Calculated properties

When the (110) surface of Ag2ClBr [I-42d] (6.4 Å film) is calculated with HSEsol, the theoretical bandgap energy is 3.13 eV.

We ran HISS on the barytocalcite BaCaC2O6 (010) surface (5.2 Å thin film) and found that its theoretical bandgap energy is 6.31 eV.

We ran LDA on RuPdNi2B2 [Fmm2, #42] and found that its theoretical bandgap energy is 0.00 eV.

In the lab, bulk Ca2Sn (Pnma) shows a band gap of 0.9 eV (298 K, from conductivity slope or optical absorption edge, not stated which). We ran HSE06 on the (110) surface of cubic Ca2Sn [Fm-3m] (10.6 Å film) and found that its theoretical bandgap energy is 0.98 eV.